Computed values

With r²SCAN, we obtain for CdSnO₂(OH)₂ (space group No. 8) a net spin moment of 0.0 Bohr magnetons per atom. With HSE06+D3, we obtain for CdIn₂GeN₄ (space group No. 121) a net spin moment of 0.0 Bohr magnetons per atom. With r²SCAN, we obtain for Lu₁₅In₄NbN₂₀ (space group No. 160) a net spin moment of 0.0 Bohr magnetons per atom. With r²SCAN, we obtain for YHfRe₄ (space group No. 186) a net spin moment of 0.0 Bohr magnetons per atom. Calculations on Pm3BiO6 (space group Ia-3) with r²SCAN (remark: 4f moments left out) yield a net spin moment of 0.0 Bohr magnetons per atom. With r²SCAN, we obtain for BaSc₈C₄ (space group No. 11) a net spin moment of 0.0 Bohr magnetons per atom. With r²SCAN, we obtain for CsY₃Zr₅N₉ (space group No. 156) a net spin moment of 0.0 Bohr magnetons per atom. Calculations on HfNbO₄ (space group No. 2) with SCAN yield a net spin moment of 0.0 Bohr magnetons per atom. Calculations on Pb2GeO6 (space group P42/mnm) with r²SCAN yield a net spin moment of 0.0 Bohr magnetons per atom. Calculations on hafnium nitride (space group No. 194) with r²SCAN yield a net spin moment of 0.0 Bohr magnetons per atom. With r²SCAN, we obtain for LiSr₃Ca₂YMg₁₁N₁₂ (space group No. 8) a net spin moment of 0.0 Bohr magnetons per atom. With r²SCAN, we obtain for WCo6Al (space group Fm-3m) a net spin moment of 0.0 Bohr magnetons per atom. Calculations on BaCu₂O₄ (space group No. 88) with r2SCAN+U yield a net spin moment of 0.0 Bohr magnetons per atom. With r²SCAN, we obtain for Co₂NiGe₃ (space group No. 12) a net spin moment of 0.0 Bohr magnetons per atom. With r2SCANh, we obtain for SrZn₇Sc₁₆O₃₂ (space group No. 215) a net spin moment of 0.0 Bohr magnetons per atom. With r²SCAN, we obtain for Fe₂₆Pt₃ (space group No. 160) a net spin moment of 2.5 Bohr magnetons per atom. With r²SCAN, we obtain for Sc₂PN (space group No. 194) a net spin moment of 0.0 Bohr magnetons per atom. Calculations on KMgAlH6 (space group P-31c) with r2SCANh yield a net spin moment of 0.0 Bohr magnetons per atom. Calculations on lead dioxide (space group No. 62) with r²SCAN yield a net spin moment of 0.0 Bohr magnetons per atom. Calculations on SrPbSe₂ (space group No. 166) with r2SCAN+rVV10 yield a net spin moment of 0.0 Bohr magnetons per atom. With r²SCAN, we obtain for CuSc₂₃Se₂₄S₂₄ (space group No. 1) a net spin moment of 0.0 Bohr magnetons per atom. With r2SCAN+rVV10, we obtain for Tm₇P₃S₆ (space group No. 162) (remark: 4f moments left out) a net spin moment of 0.0 Bohr magnetons per atom. Calculations on FeRu₂Bi (space group No. 225) with r²SCAN yield a net spin moment of 1.2 Bohr magnetons per atom. With HSE06+D3, we obtain for (NH₄)₂W₃(S₂)₆S (space group No. 157) a net spin moment of 0.0 Bohr magnetons per atom. Calculations on LiTl₁₁Pa₄F₃₂ (space group No. 8) with PBE0 yield a net spin moment of 0.0 Bohr magnetons per atom. With HSEsol, we obtain for NaBa4Lu3H6O6 (space group P21/c) a net spin moment of 0.0 Bohr magnetons per atom. Calculations on Au₂Ge₃Si₂ (space group No. 51) with r²SCAN yield a net spin moment of 0.0 Bohr magnetons per atom. Calculations on SrTiTeO6 (space group P312) with r²SCAN yield a net spin moment of 0.0 Bohr magnetons per atom. Calculations on Ta₆C₂NCl₆ (space group No. 162) with r2SCAN+rVV10 yield a net spin moment of 0.0 Bohr magnetons per atom. With GGA-PBEsol, we obtain for ordered CuIn₀.₇₅Ga₁.₂₅ (space group No. 127) a net spin moment of 0.0 Bohr magnetons per atom. Calculations on ordered inverse spinel zinc orthostannate (space group No. 91) with HSE yield a net spin moment of 0.0 Bohr magnetons per atom. Calculations on ordered Mg₀.₂₅Cd₀.₅Zn₀.₂₅Te (space group No. 121) with r2SCAN+rVV10 yield a net spin moment of 0.0 Bohr magnetons per atom.